| crystal | system | method | remark | impurity segregation energy at the most favourable site with respect to a substitutional lattice site in bulk WSi₂ (negative = exothermic) [eV] |
|---|---|---|---|---|
| S_W at the (114)[11̄0] symmetric tilt grain boundary in C11b WSi₂ | 1 solute atom per 0.82 nm² | PBEsol | not checked against measurements; the solute relaxes over 1 Å off that site | -2.10 |